Calculated properties

Ni2ScB2C [I4/mmm, No. 139] was studied in optB86b-vdW, where its volume equals 10.1 Å³ per atom. Within PET-OMat-S (machine-learned potential), Cu4Al [I4/m] is found to have a volume of 12.2 Å³ per atom.